Relaxed structures from a DFT study of Ta at the Σ5 (001) twist grain boundary in fcc Ir

They can include metastable forms and reference structures, such as a clean host or a free molecule. Learned potentials proposed many of the starting structures, and made any amorphous part.

A periodic cell (Ir139Ta), relaxed in r2SCAN with the first 20 atoms held:
140
Lattice="6.0794 6.0794 0 -6.0794 6.0794 0 -1.2228 -2.4329 27.4378" pbc="T T T"
Ir -0.001 0.001 0.864
Ir -0.001 6.08 0.864
Ir -1.23 2.445 1.172
Ir 1.23 3.635 1.172
Ir -2.444 4.85 1.172
Ir 3.635 4.849 1.172
Ir -3.634 7.31 1.171
Ir 2.445 7.31 1.171
Ir -1.23 8.524 1.172
Ir 1.23 9.714 1.172
Ir -1.815 -0.624 26.271
Ir -0.621 1.839 26.271
Ir -3.026 3.052 26.274
Ir 3.053 3.052 26.274
Ir -5.492 4.243 26.271
Ir 0.587 4.243 26.271
Ir -1.815 5.455 26.271
Ir -0.621 7.919 26.271
Ir -4.259 6.686 26.572
Ir 1.82 6.686 26.572
Ir 0.605 1.807 2.998
Ir -3.04 3.037 3.039
Ir 3.04 3.037 3.04
Ir -0.605 4.265 3
Ir -4.267 5.47 3
Ir 1.812 5.47 3
Ir -1.811 6.683 3
Ir 4.268 6.683 3
Ir 0.605 7.886 2.998
Ir -0.605 10.344 3
Ir 0 -0.007 4.939
Ir -1.205 2.428 4.937
Ir 1.204 3.639 4.937
Ir -2.434 4.869 4.937
Ir 3.644 4.868 4.937
Ir 0 6.073 4.939
Ir -3.645 7.278 4.937
Ir 2.434 7.278 4.936
Ir -1.204 8.508 4.937
Ir 1.205 9.718 4.937
Ir 0.622 1.812 6.857
Ir -3.04 3.03 6.858
Ir 3.04 3.031 6.86
Ir -0.624 4.248 6.858
Ir -4.259 5.449 6.859
Ir 1.82 5.449 6.858
Ir -1.822 6.692 6.858
Ir 4.257 6.692 6.856
Ir 0.623 7.892 6.857
Ir -0.623 10.328 6.859
Ir -0.001 -0.012 8.777
Ir -1.204 2.423 8.78
Ir 1.203 3.634 8.778
Ir -2.434 4.861 8.779
Ir 3.643 4.863 8.78
Ir -0.001 6.068 8.776
Ir -3.647 7.269 8.778
Ir 2.434 7.271 8.78
Ir -1.206 8.502 8.78
Ir 1.205 9.713 8.78
Ir -1.81 0.592 10.718
Ir 0.604 1.795 10.719
Ir -3.039 3.022 10.678
Ir 3.036 3.018 10.676
Ir -0.608 4.254 10.717
Ir -4.27 5.457 10.717
Ir 1.812 5.458 10.714
Ir -1.815 6.671 10.719
Ir 0.602 7.873 10.717
Ir -0.608 10.333 10.717
Ir -1.231 2.432 12.55
Ir -4.857 3.606 12.535
Ir 1.227 3.624 12.541
Ir -2.451 4.83 12.549
Ir 3.632 4.825 12.541
Ir -3.633 7.295 12.548
Ir 2.454 7.291 12.55
Ir -1.233 8.507 12.546
Ir 0.007 -0.014 12.841
Ir 0.006 6.04 12.818
Ir -3.043 3.039 14.584
Ir 3.012 3.054 14.604
Ir 4.271 5.546 14.849
Ir -0.584 1.838 14.897
Ir -5.441 4.311 14.875
Ir 0.581 4.301 14.883
Ir -1.824 5.49 14.883
Ir -4.273 6.7 14.895
Ir 1.791 6.695 14.887
Ir -0.593 7.88 14.877
Ta -1.243 9.758 16.642
Ir -2.414 1.223 16.716
Ir 1.256 2.471 16.716
Ir -1.227 3.663 16.72
Ir -3.668 4.841 16.721
Ir 2.433 4.874 16.707
Ir -2.43 7.322 16.718
Ir 1.213 8.524 16.717
Ir -0.001 0.012 16.762
Ir -0.036 6.117 16.76
Ir -1.832 -0.601 18.655
Ir -0.602 1.848 18.659
Ir -3.045 3.047 18.655
Ir 3.042 3.058 18.652
Ir -5.482 4.252 18.657
Ir 0.604 4.264 18.655
Ir -1.846 5.487 18.663
Ir -4.248 6.696 18.664
Ir 1.832 6.694 18.662
Ir -0.609 7.928 18.666
Ir -0.004 -0.002 20.582
Ir -2.439 1.248 20.594
Ir -4.875 2.435 20.58
Ir 1.19 2.422 20.595
Ir -1.218 3.663 20.573
Ir -3.631 4.884 20.6
Ir 2.431 4.871 20.578
Ir 0.009 6.067 20.604
Ir -2.428 7.316 20.579
Ir -1.221 9.743 20.572
Ir -1.824 -0.593 22.502
Ir -0.611 1.82 22.505
Ir -3.052 3.046 22.501
Ir 3.026 3.049 22.494
Ir -5.463 4.258 22.501
Ir 0.616 4.261 22.504
Ir -1.828 5.488 22.506
Ir -4.259 6.694 22.51
Ir 1.823 6.693 22.511
Ir -0.614 7.901 22.501
Ir 0.008 0.004 24.445
Ir -2.446 1.218 24.442
Ir -4.864 2.426 24.441
Ir 1.215 2.427 24.44
Ir -1.22 3.649 24.403
Ir -3.65 4.875 24.44
Ir 2.428 4.876 24.441
Ir 0.005 6.084 24.444
Ir -2.449 7.298 24.444
Ir -1.222 9.727 24.402

A periodic cell (Ir139Ta), relaxed in r2SCAN with the first 20 atoms held:
140
Lattice="6.0794 6.0794 0 -6.0794 6.0794 0 -1.2228 -2.4329 27.4378" pbc="T T T"
Ir -0.001 0.001 0.864
Ir -0.001 6.08 0.864
Ir -1.23 2.445 1.172
Ir 1.23 3.635 1.172
Ir -2.444 4.85 1.172
Ir 3.635 4.849 1.172
Ir -3.634 7.31 1.171
Ir 2.445 7.31 1.171
Ir -1.23 8.524 1.172
Ir 1.23 9.714 1.172
Ir -1.815 -0.624 26.271
Ir -0.621 1.839 26.271
Ir -3.026 3.052 26.274
Ir 3.053 3.052 26.274
Ir -5.492 4.243 26.271
Ir 0.587 4.243 26.271
Ir -1.815 5.455 26.271
Ir -0.621 7.919 26.271
Ir -4.259 6.686 26.572
Ir 1.82 6.686 26.572
Ir 0.603 1.811 2.999
Ir -3.042 3.041 3.038
Ir 3.037 3.04 3.039
Ir -0.607 4.269 3
Ir -4.271 5.474 3
Ir 1.809 5.474 3
Ir -1.814 6.687 3
Ir 4.265 6.687 3.001
Ir 0.603 7.89 2.999
Ir -0.607 10.348 3
Ir -0.005 0.002 4.939
Ir -1.209 2.436 4.937
Ir 1.199 3.647 4.937
Ir -2.44 4.876 4.937
Ir 3.64 4.877 4.937
Ir -0.006 6.081 4.939
Ir -3.65 7.285 4.937
Ir 2.429 7.286 4.937
Ir -1.21 8.516 4.937
Ir 1.199 9.727 4.937
Ir 0.615 1.824 6.858
Ir -3.048 3.042 6.859
Ir 3.032 3.042 6.86
Ir -0.63 4.26 6.859
Ir -4.266 5.46 6.858
Ir 1.813 5.46 6.858
Ir -1.829 6.703 6.858
Ir 4.25 6.704 6.857
Ir 0.615 7.904 6.856
Ir -0.63 10.34 6.859
Ir -0.01 0.003 8.777
Ir -1.216 2.435 8.78
Ir 1.192 3.649 8.778
Ir -2.445 4.877 8.78
Ir 3.636 4.879 8.778
Ir -0.011 6.083 8.777
Ir -3.656 7.287 8.78
Ir 2.424 7.286 8.78
Ir -1.214 8.517 8.781
Ir 1.194 9.727 8.78
Ir -1.825 0.612 10.717
Ir 0.593 1.818 10.721
Ir -3.054 3.042 10.678
Ir 3.021 3.046 10.676
Ir -0.62 4.273 10.72
Ir -4.286 5.48 10.716
Ir 1.797 5.477 10.717
Ir -1.825 6.691 10.716
Ir 0.593 7.891 10.72
Ir -0.619 10.35 10.716
Ir -4.865 3.633 12.55
Ir 1.218 3.641 12.546
Ir -2.474 4.861 12.534
Ir 3.622 4.854 12.542
Ir -3.647 7.318 12.547
Ir -1.251 8.527 12.543
Ir -1.244 2.452 12.55
Ir 2.437 7.315 12.55
Ir -0.036 -0.003 12.815
Ir -0.008 6.077 12.841
Ir -3.049 3.039 14.584
Ir 3.043 3.062 14.603
Ir -0.602 1.817 14.889
Ir -5.472 4.281 14.892
Ir 0.613 4.264 14.898
Ir -1.772 5.436 14.872
Ir 4.297 5.491 14.883
Ir -4.289 6.667 14.87
Ir 1.832 6.655 14.89
Ir -0.543 7.882 14.854
Ta -2.409 7.316 16.641
Ir -2.425 1.219 16.724
Ir 1.243 2.423 16.715
Ir -1.247 3.66 16.715
Ir 2.465 4.822 16.718
Ir -3.64 4.865 16.717
Ir 1.22 8.486 16.713
Ir -1.212 9.719 16.706
Ir 0.032 0.031 16.76
Ir 0.006 6.076 16.763
Ir -1.823 -0.609 18.655
Ir -0.598 1.84 18.663
Ir -3.038 3.039 18.655
Ir 3.052 3.028 18.652
Ir -5.468 4.242 18.654
Ir 0.612 4.242 18.656
Ir -1.833 5.479 18.657
Ir -4.236 6.685 18.674
Ir 1.844 6.677 18.666
Ir -0.606 7.904 18.654
Ir -0.008 -0.02 20.603
Ir -2.423 1.22 20.581
Ir -4.852 2.431 20.595
Ir 1.217 2.42 20.581
Ir -1.202 3.632 20.594
Ir -3.64 4.862 20.578
Ir 2.427 4.879 20.594
Ir 0.001 6.073 20.584
Ir -2.422 7.302 20.579
Ir -1.215 9.731 20.571
Ir -1.817 -0.597 22.505
Ir -0.609 1.816 22.506
Ir -3.052 3.04 22.5
Ir 3.032 3.042 22.494
Ir -5.459 4.249 22.507
Ir 0.621 4.25 22.506
Ir -1.821 5.479 22.501
Ir -4.251 6.685 22.506
Ir 1.827 6.683 22.51
Ir -0.61 7.891 22.503
Ir 0.01 0.003 24.444
Ir -2.447 1.214 24.448
Ir -4.862 2.418 24.441
Ir 1.218 2.421 24.442
Ir -1.222 3.646 24.4
Ir -3.649 4.872 24.44
Ir 2.433 4.869 24.44
Ir 0.011 6.08 24.446
Ir -2.447 7.294 24.445
Ir -1.22 9.725 24.401

A periodic cell (Ir139Ta), relaxed in r2SCAN with the first 20 atoms held:
140
Lattice="6.0794 6.0794 0 -6.0794 6.0794 0 -1.2228 -2.4329 27.4378" pbc="T T T"
Ir -0.001 0.001 0.864
Ir -0.001 6.08 0.864
Ir -1.23 2.445 1.172
Ir 1.23 3.635 1.172
Ir -2.444 4.85 1.172
Ir 3.635 4.849 1.172
Ir -3.634 7.31 1.171
Ir 2.445 7.31 1.171
Ir -1.23 8.524 1.172
Ir 1.23 9.714 1.172
Ir -1.815 -0.624 26.271
Ir -0.621 1.839 26.271
Ir -3.026 3.052 26.274
Ir 3.053 3.052 26.274
Ir -5.492 4.243 26.271
Ir 0.587 4.243 26.271
Ir -1.815 5.455 26.271
Ir -0.621 7.919 26.271
Ir -4.259 6.686 26.572
Ir 1.82 6.686 26.572
Ir 0.608 1.814 2.999
Ir -3.038 3.043 3.038
Ir 3.041 3.043 3.039
Ir -0.603 4.272 2.999
Ir -4.265 5.477 3.001
Ir 1.814 5.476 3.001
Ir -1.809 6.689 3
Ir 4.271 6.689 3
Ir 0.608 7.893 2.999
Ir -0.603 10.351 2.999
Ir 0.003 0.007 4.939
Ir -1.201 2.441 4.937
Ir 1.207 3.652 4.937
Ir -2.431 4.881 4.937
Ir 3.648 4.882 4.937
Ir 0.003 6.086 4.939
Ir -3.641 7.291 4.937
Ir 2.438 7.291 4.937
Ir -1.201 8.52 4.937
Ir 1.208 9.732 4.937
Ir 0.627 1.831 6.858
Ir -3.036 3.049 6.858
Ir 3.044 3.049 6.859
Ir -0.619 4.267 6.859
Ir -4.254 5.468 6.857
Ir 1.825 5.466 6.858
Ir -1.816 6.711 6.857
Ir 4.263 6.71 6.858
Ir 0.627 7.911 6.857
Ir -0.618 10.347 6.858
Ir 0.006 0.013 8.777
Ir -1.2 2.446 8.78
Ir 1.21 3.657 8.78
Ir -2.43 4.888 8.78
Ir 3.651 4.889 8.778
Ir 0.006 6.092 8.776
Ir -3.639 7.296 8.78
Ir 2.438 7.298 8.78
Ir -1.198 8.524 8.778
Ir 1.209 9.736 8.78
Ir -1.806 0.624 10.717
Ir 0.613 1.828 10.717
Ir -3.034 3.057 10.678
Ir 3.05 3.061 10.676
Ir -0.597 4.288 10.717
Ir -4.266 5.488 10.718
Ir 1.819 5.488 10.719
Ir -1.808 6.701 10.716
Ir 0.614 7.907 10.718
Ir -0.599 10.365 10.718
Ir -1.214 2.474 12.536
Ir -4.84 3.65 12.55
Ir 1.242 3.654 12.546
Ir -2.446 4.867 12.548
Ir 3.64 4.864 12.545
Ir -3.626 7.334 12.543
Ir -1.219 8.537 12.543
Ir 2.459 7.328 12.551
Ir 0.004 0.011 12.839
Ir 0.004 6.116 12.816
Ir -3.048 3.042 14.583
Ir 3.054 3.025 14.605
Ir -4.281 6.613 14.85
Ir -0.652 1.767 14.876
Ir -5.511 4.24 14.893
Ir 0.579 4.278 14.874
Ir -1.804 5.464 14.89
Ir 4.259 5.459 14.895
Ir 1.81 6.67 14.881
Ir -0.596 7.856 14.885
Ta 1.233 2.4 16.64
Ir -2.426 1.236 16.721
Ir -1.221 3.632 16.715
Ir 2.416 4.834 16.717
Ir -3.68 4.854 16.715
Ir -2.447 7.282 16.709
Ir 1.218 8.494 16.722
Ir -1.265 9.685 16.712
Ir -0.008 -0.01 16.762
Ir 0.027 6.044 16.76
Ir -1.842 -0.618 18.656
Ir -0.607 1.827 18.657
Ir -3.047 3.029 18.655
Ir 3.024 3.02 18.652
Ir -5.487 4.229 18.658
Ir 0.599 4.229 18.667
Ir -1.845 5.463 18.655
Ir -4.259 6.679 18.662
Ir 1.834 6.67 18.669
Ir -0.615 7.894 18.654
Ir -0.003 -0.014 20.583
Ir -2.452 1.205 20.599
Ir -4.878 2.414 20.581
Ir 1.203 2.414 20.58
Ir -1.223 3.642 20.573
Ir -3.645 4.839 20.594
Ir 2.424 4.851 20.579
Ir -0.016 6.076 20.603
Ir -2.434 7.297 20.578
Ir -1.206 9.733 20.588
Ir -1.826 -0.604 22.506
Ir -0.616 1.807 22.502
Ir -3.059 3.039 22.501
Ir 3.023 3.035 22.494
Ir -5.469 4.244 22.506
Ir 0.615 4.244 22.501
Ir -1.829 5.476 22.507
Ir -4.262 6.682 22.507
Ir 1.821 6.682 22.51
Ir -0.615 7.883 22.504
Ir 0.008 -0.002 24.446
Ir -2.449 1.214 24.444
Ir -4.866 2.418 24.446
Ir 1.214 2.419 24.442
Ir -1.222 3.641 24.401
Ir -3.653 4.87 24.439
Ir 2.427 4.869 24.44
Ir 0.011 6.077 24.446
Ir -2.45 7.292 24.445
Ir -1.223 9.719 24.4

A periodic cell (Ir139Ta), relaxed in r2SCAN with the first 20 atoms held:
140
Lattice="6.0794 6.0794 0 -6.0794 6.0794 0 -1.2228 -2.4329 27.4378" pbc="T T T"
Ir -0.001 0.001 0.864
Ir -0.001 6.08 0.864
Ir -1.23 2.445 1.172
Ir 1.23 3.635 1.172
Ir -2.444 4.85 1.172
Ir 3.635 4.849 1.172
Ir -3.634 7.31 1.171
Ir 2.445 7.31 1.171
Ir -1.23 8.524 1.172
Ir 1.23 9.714 1.172
Ir -1.815 -0.624 26.271
Ir -0.621 1.839 26.271
Ir -3.026 3.052 26.274
Ir 3.053 3.052 26.274
Ir -5.492 4.243 26.271
Ir 0.587 4.243 26.271
Ir -1.815 5.455 26.271
Ir -0.621 7.919 26.271
Ir -4.259 6.686 26.572
Ir 1.82 6.686 26.572
Ir 0.609 1.811 2.999
Ir -3.036 3.036 3.041
Ir 3.043 3.04 3.039
Ir -0.602 4.269 3
Ir -4.264 5.474 3.001
Ir 1.812 5.473 3.001
Ir -1.809 6.689 3.001
Ir 4.273 6.687 2.999
Ir 0.61 7.891 2.995
Ir -0.6 10.35 3
Ir 0.008 0.001 4.944
Ir -1.196 2.436 4.942
Ir 1.211 3.648 4.941
Ir -2.428 4.879 4.934
Ir 3.652 4.877 4.935
Ir 0.005 6.084 4.938
Ir -3.639 7.287 4.94
Ir 2.441 7.283 4.937
Ir -1.196 8.519 4.937
Ir 1.215 9.725 4.939
Ir -3.044 3.053 6.845
Ir 1.842 5.48 6.842
Ir -1.795 6.695 6.847
Ir -0.621 10.323 6.847
Ir 0.632 1.823 6.862
Ir 3.047 3.039 6.865
Ir -0.609 4.259 6.863
Ir -4.25 5.462 6.864
Ir 4.271 6.704 6.861
Ir 0.631 7.906 6.861
Ir 0.019 0.01 8.782
Ir -1.188 2.435 8.775
Ir 1.214 3.642 8.783
Ir -2.423 4.879 8.787
Ir 3.659 4.878 8.786
Ir 0.01 6.081 8.779
Ir -3.641 7.294 8.787
Ir 2.448 7.279 8.779
Ir -1.188 8.521 8.781
Ir 1.225 9.729 8.787
Ir -1.791 0.615 10.724
Ir -3.001 3.009 10.682
Ir 3.053 3.045 10.679
Ir -0.589 4.258 10.724
Ir -4.247 5.481 10.734
Ir 1.799 5.461 10.721
Ir -1.814 6.712 10.725
Ir 0.623 7.897 10.719
Ir -0.565 10.381 10.725
Ta 0.641 1.804 10.801
Ir -2.426 4.838 12.549
Ir 3.659 4.855 12.544
Ir -1.197 8.545 12.548
Ir -1.236 2.456 12.567
Ir -4.816 3.629 12.557
Ir 1.274 3.686 12.567
Ir -3.569 7.317 12.591
Ir 2.453 7.302 12.557
Ir 0.015 -0.021 12.838
Ir 0 6.082 12.86
Ir -3.083 3.04 14.628
Ir 3.022 3.04 14.605
Ir -0.621 1.8 14.898
Ir -5.503 4.262 14.9
Ir 0.56 4.258 14.906
Ir -1.832 5.487 14.89
Ir 4.252 5.48 14.894
Ir -4.301 6.67 14.895
Ir 1.784 6.666 14.888
Ir -0.616 7.882 14.894
Ir -2.454 1.218 16.723
Ir 1.209 2.426 16.724
Ir -1.253 3.641 16.721
Ir 2.409 4.849 16.724
Ir -3.669 4.852 16.728
Ir -2.454 7.302 16.724
Ir 1.209 8.505 16.724
Ir -1.25 9.722 16.72
Ir -0.025 -0.006 16.768
Ir -0.022 6.077 16.766
Ir -1.855 -0.609 18.663
Ir -0.623 1.829 18.661
Ir -3.057 3.035 18.658
Ir 3.021 3.035 18.657
Ir -5.489 4.24 18.663
Ir 0.59 4.242 18.66
Ir -1.853 5.471 18.662
Ir -4.262 6.68 18.668
Ir 1.815 6.682 18.669
Ir -0.622 7.91 18.661
Ir -0.012 -0.01 20.589
Ir -2.44 1.222 20.584
Ir -4.885 2.42 20.585
Ir 1.195 2.42 20.584
Ir -1.23 3.652 20.577
Ir -3.661 4.86 20.584
Ir 2.419 4.861 20.583
Ir -0.013 6.069 20.591
Ir -2.441 7.301 20.585
Ir -1.232 9.731 20.576
Ir -1.833 -0.599 22.505
Ir -0.621 1.812 22.506
Ir -3.062 3.041 22.499
Ir 3.017 3.041 22.5
Ir -5.471 4.25 22.505
Ir 0.609 4.25 22.505
Ir -1.833 5.479 22.506
Ir -4.266 6.685 22.51
Ir 1.814 6.686 22.511
Ir -0.622 7.891 22.506
Ir 0.004 0 24.445
Ir -2.453 1.214 24.444
Ir -4.869 2.421 24.441
Ir 1.211 2.421 24.442
Ir -1.225 3.644 24.401
Ir -3.655 4.872 24.441
Ir 2.425 4.872 24.441
Ir 0.004 6.079 24.445
Ir -2.453 7.294 24.444
Ir -1.225 9.724 24.401

A periodic cell (Ir139Ta), relaxed in r2SCAN with the first 20 atoms held:
140
Lattice="6.0794 6.0794 0 -6.0794 6.0794 0 -1.2228 -2.4329 27.4378" pbc="T T T"
Ir -0.001 0.001 0.864
Ir -0.001 6.08 0.864
Ir -1.23 2.445 1.172
Ir 1.23 3.635 1.172
Ir -2.444 4.85 1.172
Ir 3.635 4.849 1.172
Ir -3.634 7.31 1.171
Ir 2.445 7.31 1.171
Ir -1.23 8.524 1.172
Ir 1.23 9.714 1.172
Ir -1.815 -0.624 26.271
Ir -0.621 1.839 26.271
Ir -3.026 3.052 26.274
Ir 3.053 3.052 26.274
Ir -5.492 4.243 26.271
Ir 0.587 4.243 26.271
Ir -1.815 5.455 26.271
Ir -0.621 7.919 26.271
Ir -4.259 6.686 26.572
Ir 1.82 6.686 26.572
Ir 0.609 1.809 2.998
Ir -3.037 3.039 3.039
Ir 3.043 3.039 3.039
Ir -0.601 4.267 3
Ir -4.263 5.472 3.001
Ir 1.816 5.472 3.001
Ir -1.807 6.685 3
Ir 4.272 6.685 3
Ir 0.61 7.889 2.999
Ir -0.601 10.347 3
Ir 0.008 -0.002 4.939
Ir -1.197 2.433 4.937
Ir 1.212 3.643 4.937
Ir -2.427 4.874 4.937
Ir 3.654 4.873 4.937
Ir 0.007 6.078 4.939
Ir -3.637 7.283 4.937
Ir 2.443 7.282 4.937
Ir -1.197 8.512 4.937
Ir 1.212 9.722 4.938
Ir 0.633 1.818 6.859
Ir -3.029 3.037 6.86
Ir 3.051 3.037 6.859
Ir -0.612 4.255 6.859
Ir -4.247 5.455 6.859
Ir 1.832 5.454 6.858
Ir -1.81 6.699 6.857
Ir 4.27 6.698 6.858
Ir 0.633 7.898 6.857
Ir -0.611 10.334 6.857
Ir 0.015 -0.004 8.777
Ir -1.188 2.429 8.778
Ir 1.221 3.643 8.78
Ir -2.421 4.87 8.78
Ir 3.658 4.871 8.78
Ir 0.014 6.075 8.777
Ir -3.631 7.281 8.781
Ir 2.446 7.279 8.778
Ir -1.19 8.51 8.78
Ir 1.219 9.72 8.78
Ir -1.793 0.601 10.717
Ir 0.625 1.807 10.719
Ir -3.016 3.031 10.676
Ir 3.06 3.035 10.678
Ir -0.588 4.262 10.72
Ir -4.251 5.467 10.716
Ir 1.829 5.467 10.717
Ir -1.79 6.678 10.716
Ir 0.624 7.888 10.717
Ir -0.589 10.347 10.719
Ir -1.211 2.438 12.545
Ir -4.822 3.632 12.543
Ir -2.426 4.839 12.544
Ir 3.648 4.842 12.549
Ir -3.599 7.297 12.537
Ir 2.464 7.302 12.544
Ir -1.207 8.526 12.549
Ir 1.251 3.627 12.55
Ir 0.017 -0.002 12.838
Ir 0.043 6.078 12.817
Ir -3.054 3.02 14.604
Ir 3.037 3.042 14.584
Ir -0.627 1.815 14.9
Ir -5.553 4.276 14.851
Ir 0.587 4.263 14.887
Ir -1.804 5.495 14.871
Ir 4.235 5.507 14.892
Ir -4.32 6.726 14.871
Ir 1.771 6.668 14.881
Ir -0.621 7.879 14.894
Ta -3.685 4.842 16.64
Ir -2.48 1.256 16.718
Ir 1.237 2.419 16.719
Ir -1.253 3.655 16.712
Ir 2.41 4.86 16.725
Ir -2.454 7.293 16.717
Ir 1.202 8.519 16.707
Ir -1.23 9.752 16.71
Ir -0.015 0.007 16.764
Ir -0.043 6.052 16.76
Ir -1.856 -0.597 18.659
Ir -0.622 1.837 18.655
Ir -3.063 3.049 18.653
Ir 3.024 3.04 18.655
Ir 0.588 4.241 18.663
Ir -5.483 4.255 18.655
Ir -1.858 5.474 18.666
Ir -4.259 6.682 18.666
Ir 1.811 6.689 18.662
Ir -0.622 7.917 18.654
Ir -0.009 -0.008 20.584
Ir -2.43 1.211 20.594
Ir -4.882 2.427 20.578
Ir 1.184 2.445 20.601
Ir -1.234 3.658 20.574
Ir -3.661 4.865 20.579
Ir 2.419 4.867 20.581
Ir 0.001 6.084 20.603
Ir -2.443 7.305 20.578
Ir -1.247 9.727 20.587
Ir -1.833 -0.593 22.504
Ir -0.621 1.815 22.507
Ir -3.063 3.044 22.495
Ir 3.021 3.046 22.501
Ir -5.47 4.254 22.502
Ir 0.611 4.251 22.506
Ir -1.834 5.485 22.501
Ir -4.265 6.69 22.506
Ir 1.811 6.688 22.509
Ir -0.621 7.897 22.506
Ir 0.004 0.001 24.445
Ir -2.456 1.217 24.445
Ir -4.868 2.424 24.44
Ir 1.213 2.423 24.441
Ir -1.225 3.648 24.401
Ir -3.655 4.874 24.441
Ir 2.425 4.876 24.445
Ir 0.002 6.078 24.445
Ir -2.453 7.295 24.444
Ir -1.224 9.729 24.4

A periodic cell (Ir139Ta), relaxed in r2SCAN with the first 20 atoms held:
140
Lattice="6.0794 6.0794 0 -6.0794 6.0794 0 -1.2228 -2.4329 27.4378" pbc="T T T"
Ir -0.001 0.001 0.864
Ir -0.001 6.08 0.864
Ir -1.23 2.445 1.172
Ir 1.23 3.635 1.172
Ir -2.444 4.85 1.172
Ir 3.635 4.849 1.172
Ir -3.634 7.31 1.171
Ir 2.445 7.31 1.171
Ir -1.23 8.524 1.172
Ir 1.23 9.714 1.172
Ir -1.815 -0.624 26.271
Ir -0.621 1.839 26.271
Ir -3.026 3.052 26.274
Ir 3.053 3.052 26.274
Ir -5.492 4.243 26.271
Ir 0.587 4.243 26.271
Ir -1.815 5.455 26.271
Ir -0.621 7.919 26.271
Ir -4.259 6.686 26.572
Ir 1.82 6.686 26.572
Ir 0.607 1.806 2.998
Ir -3.039 3.037 3.039
Ir 3.038 3.036 3.04
Ir -0.603 4.269 2.999
Ir -4.266 5.47 3
Ir 1.815 5.47 2.997
Ir -1.81 6.683 3.001
Ir 4.271 6.681 3.001
Ir 0.61 7.888 3
Ir -0.603 10.345 3.001
Ir 0.003 -0.007 4.944
Ir -1.201 2.428 4.935
Ir 1.204 3.64 4.939
Ir -2.431 4.869 4.94
Ir 3.647 4.865 4.938
Ir 0.005 6.076 4.937
Ir -3.642 7.277 4.941
Ir 2.441 7.276 4.937
Ir -1.2 8.508 4.937
Ir 1.208 9.719 4.941
Ir 3.055 3.045 6.845
Ir -0.599 4.237 6.842
Ir 4.245 6.701 6.846
Ir 0.618 7.876 6.848
Ir 0.628 1.809 6.862
Ir -3.038 3.033 6.866
Ir -4.255 5.449 6.862
Ir 1.827 5.449 6.862
Ir -1.818 6.689 6.863
Ir -0.617 10.33 6.865
Ir 0.012 -0.018 8.782
Ir -1.2 2.42 8.787
Ir 1.202 3.632 8.779
Ir -2.435 4.866 8.784
Ir 3.651 4.856 8.786
Ir 0.003 6.07 8.779
Ir -3.643 7.267 8.775
Ir 2.444 7.268 8.782
Ir -1.198 8.502 8.787
Ir 1.218 9.721 8.787
Ir -1.778 0.565 10.725
Ir 0.618 1.792 10.725
Ir -3.033 3.027 10.68
Ir 3.013 3.001 10.683
Ir -0.616 4.281 10.722
Ir 1.82 5.457 10.718
Ir -1.82 6.67 10.724
Ir 0.634 7.894 10.727
Ir -0.596 10.326 10.734
Ta -4.275 5.44 10.8
Ir -1.219 2.419 12.543
Ir 2.472 7.279 12.55
Ir -1.236 8.504 12.55
Ir -4.841 3.573 12.589
Ir 1.226 3.631 12.556
Ir -2.395 4.805 12.567
Ir 3.63 4.815 12.557
Ir -3.619 7.317 12.568
Ir -0.015 -0.015 12.838
Ir 0.007 6.077 12.859
Ir -3.045 3.053 14.604
Ir 3.033 3.079 14.629
Ir -0.61 1.825 14.898
Ir -5.494 4.295 14.899
Ir 0.58 4.289 14.891
Ir -1.827 5.516 14.904
Ir 4.258 5.5 14.897
Ir -4.288 6.694 14.892
Ir 1.795 6.69 14.889
Ir -0.603 7.908 14.895
Ir -2.445 1.241 16.725
Ir 1.218 2.447 16.721
Ir -1.238 3.665 16.719
Ir -3.66 4.871 16.727
Ir 2.419 4.87 16.726
Ir -2.447 7.324 16.726
Ir 1.224 8.527 16.721
Ir -1.236 9.743 16.721
Ir -0.013 0.024 16.767
Ir -0.009 6.099 16.765
Ir -1.845 -0.593 18.663
Ir -0.616 1.849 18.663
Ir -3.05 3.053 18.657
Ir 3.029 3.052 18.658
Ir -5.483 4.258 18.66
Ir 0.599 4.26 18.661
Ir -1.844 5.487 18.661
Ir -4.255 6.696 18.668
Ir 1.826 6.696 18.668
Ir -0.614 7.926 18.661
Ir -0.006 0.002 20.59
Ir -2.434 1.235 20.584
Ir -4.879 2.433 20.586
Ir 1.202 2.432 20.584
Ir -1.225 3.664 20.576
Ir -3.654 4.874 20.584
Ir 2.424 4.874 20.584
Ir -0.006 6.082 20.59
Ir -2.433 7.314 20.584
Ir -1.225 9.744 20.577
Ir -1.829 -0.59 22.506
Ir -0.617 1.821 22.505
Ir 3.022 3.05 22.499
Ir -3.057 3.05 22.499
Ir -5.467 4.259 22.505
Ir 0.613 4.259 22.506
Ir -1.828 5.489 22.506
Ir -4.261 6.694 22.51
Ir 1.818 6.695 22.511
Ir -0.617 7.9 22.506
Ir 0.007 0.004 24.446
Ir -2.451 1.218 24.445
Ir -4.866 2.427 24.441
Ir 1.213 2.426 24.441
Ir -1.223 3.649 24.401
Ir -3.652 4.878 24.441
Ir 2.426 4.877 24.441
Ir 0.006 6.084 24.446
Ir -2.451 7.299 24.445
Ir -1.223 9.729 24.401
